Computed values

Task: estimate the r²SCAN+rVV10 result for Fr2CuInCl6 (Fm-3m).
Answer: formation energy from the elements -1.7 eV per atom

Task: estimate the r2SCAN result for TiMoSb4 (Cm) (remark: metallic, and in good metals electrons carry most of the heat).
Answer: ratio of bulk modulus to shear modulus 1.43, longitudinal sound velocity 4.85 km/s, shear wave velocity 2.92 km/s, average sound velocity 3.22 km/s, Debye temperature θD 342 K and minimum phonon thermal conductivity 0.76 W/mK

Q: What does r2SCAN give for V4ZnGaC2 (P-6m2)?
A: The average interband ε₂ between 800 and 2500 nm is 36.

Task: estimate the r2SCAN result for HfIrPdZn (F-43m).
Answer: number of electrons in occupied 3d states per Zn atom 10 and normalized first moment of the occupied Zn 3d projected density of states about EF -7.39 eV

Q: What does r2SCAN give for Sr3Mg7Zn4 (C2/m)?
A: The real part ε1 of the complex permittivity for 633 nm light is -15 and the imaginary dielectric function ε2(633 nm) is 11.

Q: What does r²SCAN+rVV10 give for Ba2ThS4 (Pbam)?
A: The volume per atom is 30 A^3/atom.

Q: What does r²SCAN+U give for NaNiFeF6 (P-31c)?
A: The E above hull is 14 meV atom⁻¹ and the density is 3.68 g/cm^3.

Q: What does HSE06 give for CdH2P2O7 (C2/c)?
A: The theoretical energy band gap is 6.5 eV.

Q: What does r²SCAN+rVV10 give for TeSe2 (R-3m)?
A: The band gap pressure coefficient is -64.9 meV/GPa, the theoretical hydrostatic deformation potential of the gap (dE_g/dlnV) is 1.35 eV, the theoretical dE_g^dir/d ln V is 2.89 eV and the bulk modulus (K) is 20.8 GPa.

Task: estimate the r2SCAN result for TiRhPdAl (I-4m2).
Answer: 450 nm reflectance 50 %, 550 nm reflectance 51 %, 633 nm reflectance 50 % and 650 nm reflectance 50 %

Q: What does r²SCAN+U give for KCaMoF6 (P-31c)?
A: The average Bader charge of K is 0.92 e, the average Bader charge of Ca is 1.69 e, the average Bader charge of Mo is 2.15 e and the average Bader charge of F is -0.79 e.

Task: estimate the r2SCAN result for Fe4NiPt4 (I4/mmm).
Answer: site-projected magnetic moment of Fe 3.23 μ_B, site-projected magnetic moment of Ni 0.87 μ_B and site-projected magnetic moment of Pt 0.42 μ_B

Q: What does r2SCAN give for shandite-type Ni3Sn2S2 (R-3m)?
A: The N(EF) is 0.40 per eV per atom.

Task: estimate the r²SCAN+rVV10 result for Rb2IF (P4/nmm).
Answer: mh (∥ ab) 2.6 m_e and effective mass of holes in the c direction 14 m_e

Q: What does r2SCAN give for Ti4RuRh3 (P4/mmm)?
A: The average Bader charge of Ti is 1.45 e, the average Bader charge of Ru is -1.45 e and the average Bader charge of Rh is -1.45 e.

Task: estimate the r2SCAN result for Sr2CaPt7B2 (R-3m).
Answer: CIE 1976 lightness 79, CIELAB a* 3, CIELAB b* 8 and chroma in the CIE L*a*b* colour space 9